First-principles data

We ran hybrid DFT (HSE06) on BeCd7S6Se2 (space group P3m1) and found that its volume per atom is 24.9 Å³ per atom.